Simulation summary

With r2SCAN+rVV10, we obtain for the band of the torsion of SeH bonded to Hf (one mode per cell) at the reacting site after the step O-HfCl3* + H2Se → O-HfCl2(SeH)* + HCl (earlier: HfCl4 binds at O-H and loses Cl as HCl) on α-cristobalite SiO2(101) with 4.9 single silanols per nm² (1.6 nm² cell) (remark: not checked against measurements; the product may have lower forms; less sure, as it couples to atoms that were held) an absolute IR intensity A per cell (E-field perpendicular to the surface) of 0.0 km/mol.